Computed values

| crystal | system | method | remark | new oxygen–yttrium bond length in the product [Å] |
|---|---|---|---|---|
| YF3 (010) | ligand transfer F* + Hhfac → hfac* + HF, which hands hfac to a top Y atom (originally bonded to 8 F), 1.66 nm² supercell | r2SCAN+rVV10 | the product has a lower form | 2.42 |